Compound, Space group, Functional, Remark, Result
Co2Cu3O10V2, No. 164, r2SCAN, -, maximum local magnetic moment 2.44 μB; J_s 0.00 T
Li2CoO3, C2/m, r²SCAN+U, -, maximum local magnetic moment 0.93 μB; J_s 0.00 T; energetic preference for ferromagnetism over the lowest-lying alternative ordering -5 meV per magnetic atom
NbO4Ru, No. 7, r2SCAN, -, maximum local magnetic moment 1.37 μB; J_s 0.00 T; energetic preference for ferromagnetism over the lowest-lying alternative ordering -155.7 meV per magnetic atom
Cu3Mn5O12, Im-3, r²SCAN+U, -, maximum local magnetic moment 4.56 μB; J_s 0.88 T
As4BaMn3Sr, No. 38, r2SCAN, -, maximum local magnetic moment 3.94 μB; J_s 0.00 T; energetic preference for ferromagnetism over the lowest-lying alternative ordering -444 meV per magnetic atom
VO (vanadium monoxide), No. 59, HSE06, -, maximum local magnetic moment 2.16 μB; J_s 0.00 T; energetic preference for ferromagnetism over the lowest-lying alternative ordering -357 meV per magnetic atom
Tl2Fe2Mo2O13, P312, r2SCAN, -, maximum local magnetic moment 3.61 μB; J_s 0.00 T; energetic preference for ferromagnetism over the lowest-lying alternative ordering -64 meV per magnetic atom
Li2MgO8V3, No. 212, r2SCAN, the magnetic order is undecided, maximum local magnetic moment 0.78 μB; J_s 0.25 T